First-principles data

At the r2SCAN meta-GGA level, Ce2CoCu3Si4 in P42/nnm shows a formation energy of -0.6 eV per atom. According to r2SCAN+rVV10, barium mercury arsenide (Ba₂HgAs₂) in Ibam has a formation energy of -1.0 eV per atom. At the r2SCAN meta-GGA level, LiAsF₄ in C2 shows a volume of 16 Å³ per atom. According to r2SCAN meta-GGA, Hf₃WPt₄In₂ intermetallic in Cmmm has a formation energy of -0.8 eV per atom. At the r2SCAN+rVV10 level, TiOTe in P4/nmm shows a volume of 18 Å³ per atom. At the DFT (PBE) level, PrRu4P12 in Im-3 shows a volume of 16 Å³ per atom. At the r2SCAN meta-GGA level, NaIrIn₄ intermetallic in Cmme (spin polarization neglected) shows a volume of 24 Å³ per atom. At the DFT (PBE) level, KCrO₂ (potassium chromite) in R3̄m shows a calculated least direct gap of 1.93 eV.